Computed values

crystal	case	method	remark	¹⁷⁷Hf HFC principal value Aii (lowest in magnitude) [MHz]	¹⁷⁷Hf principal hyperfine coupling constant (middle by magnitude) [MHz]	¹⁷⁷Hf HFC principal value Aii (greatest in magnitude) [MHz]
baddeleyite-type hafnium(IV) oxide	Sc_Hf-Nb_Hf, charge +1, spin 1/2, about C1 symmetry, nucleus: Hf with 7 O at 2.03 to 2.23 Å, 2.15 Å from the atom with the most spin	HSE06 hybrid DFT	the isotropic part lacks core polarization	-17.1	-18.0	-19.7